gaseous Ni(dmamp)2, name: bis(1-dimethylamino-2-methyl-2-propoxo)nickel by PBE0-D3(BJ)//ωB97X-D3(BJ) -> E(triplet) − E(singlet) 0.07 eV